First-principles data

decomposition step of surface-bound cyclic CCH<sub>2</sub>CH<sub>2</sub>CHCHCH<sub>2</sub>CHCH to cyclic CCH<sub>2</sub>CH<sub>2</sub>CHCCH<sub>2</sub>CHCH plus adsorbed H on Rh(100) by rev-vdW-DF2 (remark: not checked against measurements) => reaction energy (each species adsorbed separately) -0.23 eV